First-principles data

orthorhombic In3 Se1 (Imm2) was studied in PBEsol+SOC, where its average DOS within approximately ±0.2 eV of the Fermi level equals 0.335 states/eV per atom and its ⟨vF⟩ equals 8.613 10⁵ m/s.

Within vdW-DF3-opt2, Pt2ZnIn2 (P-3m1) (at 8 GPa) is found to have an average DOS within approximately ±0.2 eV of the Fermi level of 0.277 states/eV per atom.

Within vdW-DF3-opt2, tetragonal Au2 Cd1 Zn1 (P4/mmm) (relaxed from Cmmm) is found to have an average DOS within approximately ±0.2 eV of the Fermi level of 0.235 states/eV per atom.

Within PBEsol, monoclinic Ag1 Ca2 Cu1 La2 Pd2 (Cm) is found to have an average DOS within approximately ±0.2 eV of the Fermi level of 0.688 states/eV per atom.

orthorhombic Ge3 Y1 (Cmcm) (2 GPa) was studied in LDA, where its average DOS within approximately ±0.2 eV of the Fermi level equals 0.304 states/eV per atom.

K2MgCoH6 (P-3m1) (at 5 GPa) was studied in r2SCAN+rVV10, where its average DOS within approximately ±0.2 eV of the Fermi level equals 0.286 states/eV per atom.

tetragonal Cu8 Ge1 Sn1 (P422) (-0.5% uniaxial deformation along [110]) was studied in PBEsol, where its average DOS within approximately ±0.2 eV of the Fermi level equals 0.278 states/eV per atom, its strain energy equals 0.119 meV per atom and its σ (uniaxial, tension positive) equals -0.561 GPa.

ZrTa2C3 (I4/mmm) (+1.2% uniaxial strain along [100]) was studied in PBEsol, where its average DOS within approximately ±0.2 eV of the Fermi level equals 0.300 states/eV per atom, its strain energy equals 2.351 meV per atom and its σ (uniaxial, tension positive) equals 5.321 GPa.

Within PBEsol, cubic Ba1 Ni1 O3 (Pm-3m) is found to have an average DOS within approximately ±0.2 eV of the Fermi level of 1.054 states/eV per atom, a spin polarization near the Fermi level of -70.88 % and a max. atomic spin moment ms of 0.677 Bohr magnetons.

hexagonal Pd1 Sn1 U1 (P6_3/mmc) was studied in LDA, where its average DOS within approximately ±0.2 eV of the Fermi level equals 1.650 states/eV per atom, its spin polarization near the Fermi level equals 42.27 % and its max. atomic spin moment ms equals 1.758 Bohr magnetons. When Pd1 Sn1 U1 (GaGeLi type, P63mc) is measured, the ordered moment is 2 μB (for U, approximate value).

Within WC, NbMo3CN3 (P3m1) is found to have an average DOS within approximately ±0.2 eV of the Fermi level of 0.344 states/eV per atom.

Within HSE06, hexagonal USi2 (+3% isotropic strain within the (10-10) plane) is found to have an average DOS within approximately ±0.2 eV of the Fermi level of 0.496 states/eV per atom, a spin polarization near the Fermi level of 22.21 %, a max. atomic spin moment ms of 1.953 Bohr magnetons, a strain energy of -50.63 meV per atom and an average in-plane stress (tensile positive) of 4.518 GPa.

Within HSE06, monoclinic Al5 Ni1 Ti1 W1 (P2) is found to have an average DOS within approximately ±0.2 eV of the Fermi level of 0.364 states/eV per atom.

Within LDA, FeNi5As (P4/mmm) (at 7.5 GPa) is found to have an average DOS within approximately ±0.2 eV of the Fermi level of 0.560 states/eV per atom, a spin polarization near the Fermi level of -25.65 % and a max. atomic spin moment ms of 2.815 Bohr magnetons.

Within LDA, trigonal C1 Ge4 Si1 (P3m1) is found to have an average DOS within approximately ±0.2 eV of the Fermi level of 0.134 states/eV per atom.

Within r²SCAN, hexagonal Ga1 Gd1 Hg1 (P6_3/mmc) is found to have an average DOS within approximately ±0.2 eV of the Fermi level of 0.364 states/eV per atom, a spin polarization near the Fermi level of 2.05 % and a max. atomic spin moment ms of 6.947 Bohr magnetons.